{"compound": "pristine Cu(111)", "system": "reaction C4H10N* → C4H9* + HN* at a full inhibitor layer of butylamine (bound by BuNH2 → C4H10N* + ½ H2; 6.1 per nm²), 1.48 nm² periodic slab model", "method": "r²SCAN+rVV10", "N–C separation at the saddle point for the bond that breaks [Å]": 2.20, "lower bound on ν_imag of the transition state [1/cm]": 379}